Computed values

[DFT (PBEsol)] Ge4P2BrCl, freestanding sheet: a-axis lattice constant = 3.697 Å, length of lattice vector b = 4.443 Å, thickness between the outermost atoms = 8.317 Å
[DFT (PBE)] Cd6Hg2MgZnTe10 (Pm): energy relative to the composition-weighted average of Cd3HgZnTe5 and Cd3HgMgTe5 in their R3m forms = -0.137 meV atom⁻¹
[DFT (PBE)] PdSi, (100) film, about 11 Å thick: work function φ = 4.8 eV
[DFT (PBEsol)] cubic Cs2SiF6 (cesium silicofluoride) (Fm-3m, no. 225): electron effective mass = 0.50 mₑ
[DFT-LDA] 9R-ZnS (R3m), neutral O interstitial, 24-atom cell, S-rich: formation energy = 0.0 eV
[rev-vdW-DF2] C40 tantalum digermanide (0001) surface, 13.5 Å thick: work function φ = 4.6 eV
[DFT-LDA] tetragonal Ti2NbN3 (I4/mmm, no. 139), neutral missing niobium atom, 30-atom supercell, referenced to the pure elements (remark: doubtful: it includes the strain energy of another functional's geometry): formation energy = 2.2 eV
[DFT (PBEsol)] hexagonal KMo3Te3 (0001) surface (P63/m, no. 176), 9.1 Å thick: ionization potential (IP) = 4.4 eV